Q: What does r2SCAN give for C on O's site next to S on O's site in monoclinic HfO2 in P21/c (charge +4, at a 3-fold site of O, C1 symmetry)?
A: The average distance between the defect C atom and 2 neighboring O atoms is 1.319 angstrom and the total spin magnetic moment is 0 Bohr magnetons.

Task: estimate the r2SCAN result for C on O's site next to Si on Zr's site in monoclinic ZrO2 in P21/c (charge +4, at a 3-fold site of O, C1 symmetry).
Answer: average distance between the defect C atom and 2 neighboring O atoms 1.276 angstrom, average distance between the defect Si atom and 2 neighboring O atoms 1.721 angstrom and total spin magnetic moment 0 Bohr magnetons

Task: estimate the r2SCAN result for C on O's site in alpha-Al2O3 in R-3c (charge +3, C1 symmetry).
Answer: average distance between the defect C atom and 2 neighboring O atoms 1.436 angstrom and total spin magnetic moment 1 Bohr magnetons